crystal & symmetry & system & method & remark & work function [eV] & experiment \\
\hline
Au$_2$InSn & Pmmn & (100) surface, 6.4 Å film & HSEsol & - & 4.32 & - \\
W4MoSi10 & C2/m & (100) surface, 8.3 Å film & HSE06 & - & 4.49 & - \\
tetragonal molybdenum monoboride & - & (100) surface, 4.7 Å film & r²SCAN+SOC & - & 4.23 & - \\
Mg6Ir2Ag & P-3m1 & (11-20) surface, 4.5 Å film & HISS & - & 3.36 & - \\
ordered LaPd$_2$In$_{0.5}$Al$_{0.5}$ & P$\bar{3}$m1 & (10$\bar{1}$0) surface, 11.7 Å film & HSE06 & - & 3.29 & - \\
WVO$_4$ & Pbcn & (010) surface, 11.0 Å film & PBEsol & not the ground state; doubtful & 5.19 & - \\
MoN2 & P-6m2 & (11-20) surface, 11.5 Å film & r²SCAN+SOC & - & 3.24 & - \\
Mn (manganese metal) & P6$_3$/mmc & (0001) surface, 15.9 Å film & vdW-DF3-opt1 & - & 5.32 & Mn (I-43m): work function = 3.8 eV (photoelectric) \\
ScTiSi & P4/nmm & (001) surface, 14.3 Å film & r²SCAN+rVV10 & - & 3.24 & - \\
RhIr2Te6 & C2/m & (110) surface, 7.9 Å film & HSE06 & - & 5.15 & - \\
Ti$_2$TaFe & P4/mmm & (110) surface, 10.5 Å film & HSE06 & - & 4.42 & - \\
Sc$_2$Fe$_3$Cu & P6$_3$/mmc & (10$\bar{1}$0) surface, 8.3 Å film & PBEsol & - & 3.46 & - \\
CaScPt$_2$Al & I$\bar{4}$m2 & (100) surface, 12.5 Å film & PBEsol & - & 3.48 & - \\
Mg$_2$ZnSi & - & film, in (010) orientation,, about 8 Å thick (on the ordered crystal's own axes), with Ca for the outermost Mg & BEEF-vdW & - & 3.35 & - \\
ScHfN & P3m1 & (11-20) surface, 6.4 Å film & PBEsol & - & 3.20 & - \\
In$_5$Sn$_2$Bi$_4$ & P2/m & (100) surface, 8.3 Å film & PBEsol & - & 3.89 & - \\
TaMo & C2/m & (010) surface, 4.5 Å film & HSE06 & - & 4.57 & - \\
Mg$_5$Rh$_4$In & P4/mmm & (110) surface, 4.4 Å film & HISS & - & 3.94 & - \\
SrZnSn$_2$ & P2$_1$/m & (010) surface, 6.8 Å film & r²SCAN+SOC & - & 4.03 & - \\
La5AgIn4 & P4/mmm & (110) surface, 7.8 Å film & r2SCAN & - & 3.08 & - \\
FeCo$_5$ & P$\bar{6}$2m & (10$\bar{1}$0) surface, 7.4 Å film & LDA & - & 4.26 & - \\
Sc$_2$Cu$_2$Sn & Cmmm & (110) surface, 3.9 Å film & r2SCAN & - & 3.50 & - \\
AgCu & P4/mmm & (110) surface, 6.1 Å film & r²SCAN+D4 & - & 4.48 & - \\
BaMgAg2In & I-4m2 & (100) surface, 9.0 Å film & LDA & - & 3.47 & - \\
RbMo3Se3(0001) & P63/m & 11.2 Å film & LDA & - & 4.58 & - \\
RuAl$_8$ & I4/mmm & (110) surface, 11.9 Å film & PBEsol & - & 4.59 & - \\
Mg$_3$Y$_3$Ir$_2$Au & - & film, in (10$\bar{1}$0) orientation,, about 13 Å thick (on the ordered crystal's own axes), with Sc for the outermost Y & r2SCAN & - & 3.25 & - \\
Ca2ZnGa6 & C2/m & (110) surface, 20.1 Å film & WC & - & 2.94 & - \\
FePt$_8$ & - & film, in (100) orientation,, about 8 Å thick ({110} on the underlying cubic axes), with Cu for the outermost Pt & r2SCAN & - & 4.66 & - \\
B$_5$P$_2$AsSb$_2$ & C2 & (100) surface, 3.8 Å film & SCAN & doubtful & 4.76 & - \\
NbFeS5 & P21/m & sheet, 2 layers & HSE06 & doubtful: the cells may be in different spin or electronic states, so their differences needn't come from the stated change & 5.04 & - \\
Hf$_2$NbMoC$_4$ & R3m & (11$\bar{2}$0) surface, 8.0 Å film & r2SCAN & - & 3.65 & - \\